Simulation summary

sodium hydroxide (NaOH) in P4/nmm; HSE06 hybrid DFT; calculated least direct gap: 5.38 eV